Calculated properties

orthorhombic YRuO3 (#62)
functional: r²SCAN
net moment: 0.20 μB per atom

Ca3Ag2Si (P4/mmm)
functional: HSE
lowest optical phonon at the zone centre (negative if imaginary): 63.76 cm⁻¹